BHCl2(a) → BHCl(a) + Cl(a) on the Ru(0001) facet
functional: rev-vdW-DF2
B-Cl distance in the transition state (breaking bond): 2.17 Å
magnitude of the transition state's imaginary frequency (rigid slab): 162 cm-1
net Bader charge on the adsorbate in the transition state: -0.49 e
zero-point correction to the forward barrier: -0.02 eV

the reaction BHCl* → BH* + Cl* on Ir(111)
functional: rev-vdW-DF2
B-Cl distance in the transition state (breaking bond): 2.38 Å
magnitude of the transition state's imaginary frequency (rigid slab): 214 cm-1
net Bader charge on the adsorbate in the transition state: 0.02 e
zero-point correction to the forward barrier: -0.02 eV